DFT results

Ga$_2$BP$_3$ in P3m1, [0001] axis strained uniaxially by +2.4% by PET-OMat-S (machine-learned potential) => strain energy 6.081 meV per atom, stress along the uniaxial loading direction (positive for tension) 4.578 GPa
La$_3$As$_2$Bi in P$\bar{3}$m1 by PBEsol+U+SOC => DOS within ~0.2 eV of E$_F$ 0.248 states/eV per atom